DFT results

crystal	case	method	remark	d_NN(Co–As) at q = +2 [angstrom]
indium monoarsenide	Co at an interstitial site	DD-RSH-CAM	this charge state isn't settled	2.58